First-principles data

With r2SCAN+rVV10, we obtain for CuS2 (R-3m) a theoretical density of 4.17 g/cm^3, a signed distance to the hull of all other phases (positive above) of 42 meV/atom, a cohesive energy of the solid of 3.60 eV atom⁻¹ and a density of states at the Fermi level of 0.42 per eV per atom. In the lab, CuS2 (pyrite type, Pa-3) shows a density of 4.24 g/cm³.
Calculations on cubic CaNiO₂ (Fd-3m, no. 227) with r2SCAN+U yield a theoretical density of 4.87 g/cm^3 and a signed distance to the hull of all other phases (positive above) of 65 meV/atom.
Calculations on rhombohedral Na₃SbS₃ (sodium thioantimonite) (R3m, no. 160) with r²SCAN yield a theoretical density of 2.61 g/cm^3, a signed distance to the hull of all other phases (positive above) of 38 meV/atom and a cohesive energy of the solid of 3.10 eV atom⁻¹.
Calculations on orthorhombic Ta₂MoH₂ (Imm2, no. 44) with r²SCAN yield a theoretical density of 13.50 g/cm^3, a cohesive energy of the solid of 5.39 eV atom⁻¹ and a density of states at the Fermi level of 0.26 per eV per atom.